compound  space group  functional  result  measured
rhombohedral InTiReO$_7$  R3, No. 146  r2SCAN meta-GGA  calculated min. direct gap 2.71 eV  -
orthorhombic Na$_5$TlSe$_4$  I222, No. 23  HSE06 hybrid DFT  calculated min. direct gap 2.12 eV; density 3.65 g/cc; energy relative to competing phases 3 meV per atom  -
trigonal TlAtF$_6$  P3m1, No. 156  HSE06 hybrid DFT  calculated min. direct gap 5.19 eV  -
Li5BrCl4  R-3m  DFT (PBE)  calculated min. direct gap 5.04 eV  -
CsMnScTe3  Cmcm  r2SCAN+rVV10  calculated min. direct gap 1.33 eV  -
CsTeClF6  R3m  HSE06 hybrid DFT  calculated min. direct gap 1.73 eV  -
Rb2CrI4  Cmce  r2SCAN+rVV10  calculated min. direct gap 0.39 eV  -
orthorhombic NaMnCrO$_4$  Imma, No. 74  r2SCAN+U  calculated min. direct gap 1.10 eV  -
trigonal Tl$_2$S  P$\bar{3}$, No. 147  HSE06+D3  calculated min. direct gap 1.23 eV; calculated E$_g$^SOC 0.79 eV; density 8.83 g/cc; energy relative to competing phases -78 meV per atom  Tl2S (R-3): band gap = 1.2 eV; Tl2S (carlinite, R-3): density = 8.39 g/cm³ (single crystal)
tetragonal LiCuMnSe$_2$  I$\bar{4}$, No. 82  HSE06 hybrid DFT  calculated min. direct gap 2.35 eV; density 4.52 g/cc  -
rhombohedral LiLaSnP$_2$  R3m, No. 160  r2SCAN meta-GGA  calculated min. direct gap 0.34 eV  -
trigonal CaCu$_2$Te$_2$  P$\bar{3}$m1, No. 164  HSE06 hybrid DFT  calculated min. direct gap 2.21 eV  -